DFT results

With HSE, we obtain for Li₈O₂Br₃Cl [No. 38] an average nearest-neighbor distance around Cl (CN = 9) of 2.750 angstrom.